DFT results

Within r2SCAN, the (001) surface of Zr3Al2O (space group P4132) (7.3 Å film) is found to have an E$_{surf}$ of 1.93 J m⁻².